Simulation summary

Crystal	Space group	Theory	Result	experiment
monoclinic ordered Mg0.8Zn0.2O	C2/m	DFT-r2SCAN	density 4.30 g/cm^3; energy relative to competing phases 18 meV/atom; cohesive energy of the solid 4.94 eV/atom	-
hexagonal La2IrAs2	P63/mmc	r2SCAN+rVV10	density 8.27 g/cm^3; energy relative to competing phases 105 meV/atom; cohesive energy of the solid 5.80 eV/atom; density of states at the Fermi level 0.54 per eV per atom	-
monoclinic GaSb3S6	P21/m	r2SCAN+rVV10	density 4.08 g/cm^3; energy relative to competing phases 50 meV/atom; cohesive energy of the solid 3.36 eV/atom	GaSb3S6 (amorphous): density = 4.038 g/cm³
Ta3C2	P-3m1	DFT-r2SCAN	density 14.70 g/cm^3; cohesive energy of the solid 8.43 eV/atom; density of states at the Fermi level 0.473 per eV per atom	-
triclinic Ta3Nb2O11BrF	P1	r2SCAN+D4	density 5.84 g/cm^3; energy relative to competing phases 77 meV/atom; density of states at the Fermi level 0.20 per eV per atom	-
rhombohedral Ac49Ru	R-3m	DFT-PBEsol	density 9.06 g/cm^3; energy relative to competing phases 69 meV/atom; density of states at the Fermi level 1.78 per eV per atom	-
monoclinic ZrCo2Be2	C2/m	DFT-r2SCAN	density 6.31 g/cm^3; energy relative to competing phases 126 meV/atom; cohesive energy of the solid 4.71 eV/atom; density of states at the Fermi level 0.38 per eV per atom	-
rhombohedral KInZr2Te4	R-3m	DFT-r2SCAN	density 5.71 g/cm^3; cohesive energy of the solid 3.89 eV/atom; density of states at the Fermi level 0.538 per eV per atom	-
orthorhombic V4Mo3Tc	Pmmm	DFT-r2SCAN	density 8.44 g/cm^3; energy relative to competing phases 196 meV/atom; cohesive energy of the solid 5.27 eV/atom; density of states at the Fermi level 0.92 per eV per atom	-
monoclinic Mg2SnSe4	P2/m	DFT-r2SCAN	density 4.87 g/cm^3; energy relative to competing phases 30 meV/atom; cohesive energy of the solid 3.39 eV/atom	-
monoclinic lithium stannate	-	DFT-r2SCAN	density 5.03 g/cm^3; energy relative to competing phases -45 meV/atom; cohesive energy of the solid 4.55 eV/atom	density = 4.98 g/cm³ (β, single crystal, X-ray density, X-ray diffraction)
Ti3Pd2C2	R-3m	DFT-r2SCAN	density 7.13 g/cm^3; energy relative to competing phases 54 meV/atom; cohesive energy of the solid 6.15 eV/atom; density of states at the Fermi level 0.40 per eV per atom	-
tetragonal ordered Hf0.2Ti0.8Ni3	P4/m	BEEF-vdW	density 8.52 g/cm^3; energy relative to competing phases 23 meV/atom; density of states at the Fermi level 0.29 per eV per atom	-
SrY2Sc2Si2S	P4/mmm	DFT-r2SCAN	density 3.80 g/cm^3; cohesive energy of the solid 4.91 eV/atom; density of states at the Fermi level 0.846 per eV per atom	-
hexagonal WFe2Be3	P6/mmm	DFT-PBEsol	density 8.98 g/cm^3; energy relative to competing phases 177 meV/atom; density of states at the Fermi level 0.64 per eV per atom	-
cubic CaPb3	Pm-3m	DFT-r2SCAN	density 9.26 g/cm^3; energy relative to competing phases -49 meV/atom; cohesive energy of the solid 3.04 eV/atom; density of states at the Fermi level 0.26 per eV per atom	-